DFT results

1. gaseous AlBrI⁻, singlet, anion of: bromoiodoaluminium: ωB97X-D3(BJ) Hirshfeld charge on Al -0.12 e, Hirshfeld charge on Br -0.42 e, Hirshfeld charge on I -0.46 e
2. gaseous TiCl2(OMe)2, name: dichlorodimethoxotitanium: ωB97M-V//ωB97X-D3(BJ) (remark: not checked against measurements) vertical ionisation energy (VIE) 10.76 eV, IE_ad 9.98 eV, EA_v 0.96 eV, EA_ad 1.83 eV, vertical photodetachment energy of the anion 2.49 eV
3. gaseous Ga(O)H⁻, doublet, anion of: hydridooxogallium: ωB97X-D3(BJ) distance between Ga and O 1.715 Å, distance between Ga and H 1.660 Å, hydrogen–gallium–oxygen angle 124 deg
4. an isolated pair of neutral Be and P atoms, lowest electronic state found, relative to the separate atoms: scalar-relativistic r2SCAN (remark: not checked against measurements) potential energy of interaction with the atoms 0.3 Å apart 697.9 eV, potential energy of interaction with the atoms 0.35 Å apart 497.6 eV, potential energy of interaction with the atoms 0.4 Å apart 359.5 eV, potential energy of interaction with the atoms 0.45 Å apart 263.4 eV, potential energy of interaction with the atoms 0.5 Å apart 195.9 eV, potential energy of interaction with the atoms 0.6 Å apart 113.9 eV
5. the reaction Si2H6* + F* → SiH3SiH2* + HF* on Si-terminated C49-TiSi2(021) (axes a < c < b): rev-vdW-DF2 (remark: not checked against measurements) reaction energy at infinite separation of the adsorbed species 0.28 eV
6. Si27C18O45H54 model of porous organosilicate glass (SiCOH) with two methyls for every three silicon atoms, reaction Si-O + HF → Si-F + H-O of one molecule with one Si-O bond, at one 1.63 Å bond picked for a low product, with the attacked Si bonded to 3 O and 1 C, and the leaving O to 2 Si at an angle of 138° to the bond: r2SCAN+rVV10 (remark: not checked against measurements; the glass is a bond-switching model) reactant complex energy with respect to the isolated molecule and the empty glass -0.38 eV
7. SiI4 on Si0.5Ge0.5(100)-(2×1):H, one H on every dimer atom, coverage 0.82 per nm², intact: r2SCAN+rVV10 (remark: not checked against measurements; one random arrangement of the alloy) energy of adsorption, negative when adsorption is favorable -0.48 eV
8. gas-phase dissociation Mo(MeCp)(CO)2⁻ → Mo(CO)2 + MeCp⁻: ωB97M-V//ωB97X-D3(BJ) (remark: not checked against measurements; a ground state's spin is unsure) dissociation energy D_0 4.28 eV
9. BeAu2 (I4/mmm), r2SCAN structure: PBEsol + Boltzmann transport with a constant mean free path (remark: the same calculation in r2SCAN missed its lab check; the mean Hall coefficient's sign depends on the scattering that is assumed) normal Hall coefficient at 295 K (low field along a, negative for n-type conduction) -0.396 ×10⁻¹⁰ m³/C, ordinary weak-field Hall coefficient at 295 K with the field along the c axis (negative for electron-like carriers) 0.349 ×10⁻¹⁰ m³/C, direction-averaged ordinary low-field Hall coefficient R_H at 295 K (negative for electrons) -0.148 ×10⁻¹⁰ m³/C
10. gallium(III) nitride, (V_Ga–Fe_Ga) defect complex, charge -3, spin 5/2, about C1 symmetry, nucleus: N with 3 Ga at 1.91 to 1.94 Å and 1 Fe at 2.03 Å, 2.03 Å from the atom with the most spin: r2SCAN on HSE06 geometries e²Qq/h (¹⁴N) -0.95 MHz, local spin population from Voronoi analysis 0.143 electrons
11. 4-atom Ag cluster on bare β-Mo2N(001), lowest form found, unreacted with the surface: r2SCAN+rVV10 (remark: this method missed its lab check; the slab's magnetism may be an artefact) island binding energy per atom with respect to well-separated adatoms (> 0 if bound) 0.11 eV, binding energy of one atom to the rest of the adsorbed cluster, relative to an isolated adatom (positive if bound) 0.50 eV, E/atom above the bulk metal 0.24 eV, average binding energy per atom of the supported cluster, free-atom reference (positive = bound) 2.94 eV
12. surface reaction SiCl2* → SiCl* + Cl* on the Si-terminated PtSi(011) surface (axes b < a < c): RPBE//rev-vdW-DF2 (remark: not checked against measurements) reaction energy at infinite separation of the adsorbed species -0.52 eV